First-principles data

Fe₂Pd₃Ni₃ (Pmmm) was studied in PBEsol, where its polycrystalline longitudinal sound velocity equals 5.714 km s⁻¹, its vt (polycrystal) equals 3.014 km s⁻¹ and its elastic-constant Debye temperature TD equals 433.7 K.

Within PBEsol, Mn2AlZn (P4/mmm) is found to have a polycrystalline longitudinal sound velocity of 6.057 km s⁻¹, a vt (polycrystal) of 3.472 km s⁻¹ and an elastic-constant Debye temperature TD of 491.8 K.

V₁₂Sn₂SiGe (Fm-3) was studied in PET-OMat-S (machine-learned potential), where its polycrystalline longitudinal sound velocity equals 5.595 km s⁻¹, its vt (polycrystal) equals 2.619 km s⁻¹ and its elastic-constant Debye temperature TD equals 361.5 K.

Cs₂Ca₂H₂Cl₃F (Cmcm) was studied in PBEsol, where its polycrystalline longitudinal sound velocity equals 4.099 km s⁻¹, its vt (polycrystal) equals 2.384 km s⁻¹ and its elastic-constant Debye temperature TD equals 270.2 K.

Cs₂NaAgF₆ (Fm-3m) was studied in SevenNet-0 (machine-learned potential), where its polycrystalline longitudinal sound velocity equals 3.237 km s⁻¹, its vt (polycrystal) equals 1.794 km s⁻¹ and its elastic-constant Debye temperature TD equals 224.8 K.

Within PBEsol, PdPtB (Cm) is found to have a polycrystalline longitudinal sound velocity of 4.575 km s⁻¹, a vt (polycrystal) of 1.865 km s⁻¹ and an elastic-constant Debye temperature TD of 269.7 K.

V5WFe4 (P4/mmm) was studied in PBEsol, where its polycrystalline longitudinal sound velocity equals 6.076 km s⁻¹, its vt (polycrystal) equals 2.868 km s⁻¹ and its elastic-constant Debye temperature TD equals 419.2 K.

Within LDA, Ca₆SnSiNF (F-43m) is found to have a polycrystalline longitudinal sound velocity of 6.116 km s⁻¹, a vt (polycrystal) of 3.826 km s⁻¹ and an elastic-constant Debye temperature TD of 454.6 K.

LaHg2Cd (Fm-3m) (on the lattice of LaHg2Tl) was studied in r2SCAN, where its polycrystalline longitudinal sound velocity equals 2.487 km s⁻¹, its vt (polycrystal) equals 1.101 km s⁻¹ and its elastic-constant Debye temperature TD equals 123.7 K.

Within PBEsol, MnFe₈Ni₃ (Pmmm) is found to have a polycrystalline longitudinal sound velocity of 5.911 km s⁻¹, a vt (polycrystal) of 2.998 km s⁻¹ and an elastic-constant Debye temperature TD of 448.1 K.

Within PET-OMAD-S (machine-learned potential), L12 TiIr₃ (Pm-3m) (under 2 GPa) is found to have a polycrystalline longitudinal sound velocity of 5.475 km s⁻¹, a vt (polycrystal) of 3.175 km s⁻¹ and an elastic-constant Debye temperature TD of 435.6 K.

Lu5TiZn6 (Immm) (on the lattice of Y5TiZn6) was studied in r2SCAN, where its polycrystalline longitudinal sound velocity equals 3.518 km s⁻¹, its vt (polycrystal) equals 2.077 km s⁻¹ and its elastic-constant Debye temperature TD equals 247.7 K.

Tb3Ga5O12 (Ia-3d) was studied in SevenNet-0 (machine-learned potential), where its polycrystalline longitudinal sound velocity equals 6.016 km s⁻¹, its vt (polycrystal) equals 3.253 km s⁻¹ and its elastic-constant Debye temperature TD equals 471.6 K.

CoNiSn (F-43m) was studied in PET-OMat-S (machine-learned potential) (remark: not the ground state), where its polycrystalline longitudinal sound velocity equals 4.298 km s⁻¹, its vt (polycrystal) equals 1.733 km s⁻¹ and its elastic-constant Debye temperature TD equals 231.9 K.

LaAu (Pm-3m) was studied in r2SCAN, where its polycrystalline longitudinal sound velocity equals 3.071 km s⁻¹, its vt (polycrystal) equals 1.365 km s⁻¹ and its elastic-constant Debye temperature TD equals 153.3 K.

Within PBEsol, Ru₇Al (Fm-3m) is found to have a polycrystalline longitudinal sound velocity of 6.688 km s⁻¹, a vt (polycrystal) of 3.691 km s⁻¹ and an elastic-constant Debye temperature TD of 515.1 K.

Ta₃Ni (Pm-3n) (using the Ta₃Pd cell parameters) was studied in EAM (force field), where its polycrystalline longitudinal sound velocity equals 3.514 km s⁻¹, its vt (polycrystal) equals 1.702 km s⁻¹ and its elastic-constant Debye temperature TD equals 215.9 K.

Within MACE-MPA-0 (machine-learned potential), BaYPt₄ (F-43m) is found to have a polycrystalline longitudinal sound velocity of 3.538 km s⁻¹, a vt (polycrystal) of 1.642 km s⁻¹ and an elastic-constant Debye temperature TD of 201.4 K.

MnSi (P213) (on the lattice of WSi) was studied in MACE-MPA-0 (machine-learned potential), where its polycrystalline longitudinal sound velocity equals 4.904 km s⁻¹, its vt (polycrystal) equals 3.684 km s⁻¹ and its elastic-constant Debye temperature TD equals 481.0 K. As measured, unstrained MnSi (B20, P213) has a Debye temperature of 660 K (from elastic constants).

AgPdSn (F-43m) (on the lattice of AgAuSn) was studied in PET-OMat-S (machine-learned potential), where its polycrystalline longitudinal sound velocity equals 2.884 km s⁻¹, its vt (polycrystal) equals 0.935 km s⁻¹ and its elastic-constant Debye temperature TD equals 111.1 K.

Within MACE-MPA-0 (machine-learned potential), Pd₃Si (Pm-3m) is found to have a polycrystalline longitudinal sound velocity of 5.338 km s⁻¹, a vt (polycrystal) of 2.708 km s⁻¹ and an elastic-constant Debye temperature TD of 370.1 K.

Ca₂AlSbO₆ (Fm-3m) was studied in MACE-MPA-0 (machine-learned potential), where its polycrystalline longitudinal sound velocity equals 7.940 km s⁻¹, its vt (polycrystal) equals 4.593 km s⁻¹ and its elastic-constant Debye temperature TD equals 669.6 K.

Within MACE-MPA-0 (machine-learned potential), double perovskite Ba2CdWO6 (Fm-3m) is found to have a polycrystalline longitudinal sound velocity of 4.935 km s⁻¹, a vt (polycrystal) of 2.606 km s⁻¹ and an elastic-constant Debye temperature TD of 348.7 K.

Within PET-OMat-S (machine-learned potential), LuRu (Pm-3m) is found to have a polycrystalline longitudinal sound velocity of 3.833 km s⁻¹, a vt (polycrystal) of 1.890 km s⁻¹ and an elastic-constant Debye temperature TD of 239.1 K.

NbRh₂ (Fd-3m) was studied in PET-OMat-S (machine-learned potential), where its polycrystalline longitudinal sound velocity equals 5.968 km s⁻¹, its vt (polycrystal) equals 3.255 km s⁻¹ and its elastic-constant Debye temperature TD equals 431.5 K.

Within MACE-MPA-0 (machine-learned potential), Pb6SiS8 (F-43m) is found to have a polycrystalline longitudinal sound velocity of 2.539 km s⁻¹, a vt (polycrystal) of 1.526 km s⁻¹ and an elastic-constant Debye temperature TD of 154.3 K.

Mg₄Co₈Al₃Si (Pm-3m) was studied in SevenNet-l3i5 (machine-learned potential), where its polycrystalline longitudinal sound velocity equals 6.433 km s⁻¹, its vt (polycrystal) equals 3.377 km s⁻¹ and its elastic-constant Debye temperature TD equals 489.2 K.

Within MACE-MPA-0 (machine-learned potential), ZrRuCoGa (F-43m) is found to have a polycrystalline longitudinal sound velocity of 5.783 km s⁻¹, a vt (polycrystal) of 3.081 km s⁻¹ and an elastic-constant Debye temperature TD of 417.1 K.

CoPt₆Sn (P4/mmm) was studied in PBEsol, where its polycrystalline longitudinal sound velocity equals 4.317 km s⁻¹, its vt (polycrystal) equals 2.022 km s⁻¹ and its elastic-constant Debye temperature TD equals 274.1 K.

Within PBEsol, InGaN₂ (Pmc2₁) is found to have a polycrystalline longitudinal sound velocity of 6.240 km s⁻¹, a vt (polycrystal) of 3.359 km s⁻¹ and an elastic-constant Debye temperature TD of 471.3 K.

Hf₄BO₃ (Pm-3m) was studied in SevenNet-0 (machine-learned potential), where its polycrystalline longitudinal sound velocity equals 5.107 km s⁻¹, its vt (polycrystal) equals 2.408 km s⁻¹ and its elastic-constant Debye temperature TD equals 346.7 K.

CuInSn (F-43m) was studied in PET-MAD-S 1.6 (machine-learned potential), where its polycrystalline longitudinal sound velocity equals 3.495 km s⁻¹, its vt (polycrystal) equals 1.718 km s⁻¹ and its elastic-constant Debye temperature TD equals 207.1 K.